compound & theory & remark & result \\
\hline
Fe(110) (Im$\bar{3}$m)/SrTl(110) (Pm$\bar{3}$m), fit 3 & r2SCAN+rVV10 & - & work of separation 2.27 J/m²; shortest distance across 2.75 Å; contact potential 1.80 eV \\
Fm-3m Pd(111) on Fd-3m YIr2(111) & r2SCAN+rVV10 & - & work of separation 4.29 J/m²; shortest distance across 2.52 Å; contact potential 1.55 eV \\
Ba$_{2}$In$_{2}$O$_{5}$(100) (Ima2)/Si(100) (Fd$\bar{3}$m) & r2SCAN+rVV10 & - & work of separation 2.71 J/m²; shortest distance across 1.65 Å; interface dipole -1.22 eV \\
AlF$_{3}$(01$\bar{1}$2) covered by Ti(0001) & r2SCAN+rVV10 & this method failed a lab check: a work of adhesion's change between two substrates & work of separation 1.39 J/m²; work of adhesion (at most twice the metal's surface energy) 1.39 J/m²; contact angle 115 degrees \\
P-4m2 InGaAs2(100) [zincblende (110)] on F-43m CdS(110) & r2SCAN+rVV10 & - & work of separation 1.31 J/m²; shortest distance across 2.54 Å; interface dipole -0.330 eV \\
La$_{4}$Ti$_{3}$O$_{12}$(0001) (R$\bar{3}$)/TiO$_{2}$(101) (P4$_{2}$/mnm), fit 2 & r2SCAN+rVV10 & - & work of separation 1.21 J/m²; shortest distance across 1.80 Å; interface dipole -2.02 eV \\
AlSb(110) (F$\bar{4}$3m)/MgGeAs$_{2}$(100) (I$\bar{4}$2d) & r2SCAN+rVV10 & - & work of separation 0.945 J/m²; shortest distance across 2.40 Å; interface dipole 0.576 eV \\
Mg$_{2}$PN$_{3}$(100) (Cmc2$_{1}$)/AlSb(110) (F$\bar{4}$3m) & r2SCAN+rVV10 & - & work of separation 0.620 J/m²; shortest distance across 1.91 Å; interface dipole -2.18 eV \\
Y$_{3}$Ge$_{5}$(001) (Fdd2)/Pt(100) (Fm$\bar{3}$m) & r2SCAN+rVV10 & - & work of separation 4.85 J/m²; shortest distance across 2.42 Å; contact potential -1.53 eV \\
TlAgTe(001) (Pnma)/InP(111)A (F$\bar{4}$3m), fit 2 & r2SCAN+rVV10 & - & work of separation 0.797 J/m²; shortest distance across 2.45 Å; interface dipole -0.742 eV \\
Fm-3m K2PtCl6(110) on P4mm BaTiO3(110) & r2SCAN+rVV10 & - & work of separation 0.523 J/m²; shortest distance across 2.62 Å; interface dipole -0.152 eV \\
Mg(10$\bar{1}$0) (P6$_{3}$/mmc)/YPt$_{2}$(111) (Fd$\bar{3}$m), fit 3 & r2SCAN+rVV10 & - & work of separation 3.05 J/m²; shortest distance across 2.62 Å; contact potential -1.28 eV \\